Simulation summary

HSE06@PBE run on Ga3PAs2 [Cm], -2.4% uniaxial strain along [001] finished: computed min. direct gap = 1.364 eV
PET-OMAD-S (machine-learned potential) run on Ga3In2P5 [R3m] finished: lowest optical phonon frequency at Γ (imaginary shown as negative) = 40.16 cm-1
GGA-PBE run on La11Ni4In9 [Cmmm] finished: magnetic moment = 0.00 Bohr magnetons per atom
GGA-PBEsol run on AgCuAl4 [P4/mmm] finished: density of states within about 0.2 eV of the Fermi energy = 0.327 states/eV per atom
MACE-MPA-0 (machine-learned potential) run on NbAsO5 [P4/nmm] finished: average volume per atom = 13.8 Å³/atom
GGA-PBE run on B32 LiAl, +2% axial strain in the [001] direction finished: crystal density = 1.747 g/cm³, mean nearest-neighbour (NN) spacing = 2.757 Å, min. Li–1NN distance = 2.757 Å, distance from lithium to the furthest atom in its first coordination sphere = 2.757 Å, mean transverse strain ε_trans = -0.726 %; vs expt.: unstrained LiAl (δ, cubic, Fd-3m): density 1.725 g/cm³
r2SCAN meta-GGA run on WS2, 2D sheet, strained -0.8% along both in-plane axes finished: E_vac − E_VBM = 5.87 eV
rev-vdW-DF2 run on Ga2B2N3As [Pmm2], at 6 GPa finished: computed min. direct gap = 1.080 eV
GGA-PBEsol run on MnCoNi2 [Pmmm], -2.4% axial strain in the [100] direction finished: a-axis lattice constant = 2.402 Å, length of lattice vector b = 3.552 Å, c-axis length = 4.929 Å, crystal density = 9.132 g/cm³, mean nearest-neighbour (NN) spacing = 2.402 Å, min. Co–1NN distance = 2.402 Å
GGA-PBE run on W2AlN3 [Immm], at a pressure of 8 GPa finished: average volume per atom = 9.3 Å³/atom
GGA-PBE run on ZrTiTa2Ir4Si4 [Pm], -2% isotropic strain within the (001) plane finished: density of states within about 0.4 eV of the Fermi energy = 0.504 states/eV per atom, E(ε) − E(0) = 15.86 meV atom⁻¹, average in-plane stress (σxx + σyy)/2 (tensile > 0) = -8.430 GPa
PET-OMAD-S (machine-learned potential) run on Rb5Hg3 [P3m1] finished: average volume per atom = 58.7 Å³/atom
SevenNet-l3i5 (machine-learned potential) run on Ba3HfNb2O9 [P4/mmm] (remark: without LO-TO splitting) finished: ω_max(Γ) = 622 cm-1
r2SCAN meta-GGA run on Y6MoO12 [R-3] finished: direction-averaged hole mass mh (harmonic mean) = 2.292 m₀
GGA-PBEsol run on P2O5 [Fdd2] finished: ΔHf = -2.04 eV atom⁻¹; vs expt.: formation enthalpy -3096 kJ/mol for P4O10 (orthorhombic, 298 K)
GGA-PBEsol run on BiAlO3 [R3m] finished: direction-averaged hole mass mh (harmonic mean) = 1.391 m₀